According to LDA, a sheet of NbBiCl in P3m1 (2 layers) has a density of states within about 0.2 eV of the Fermi level of 0.555 states/eV per atom.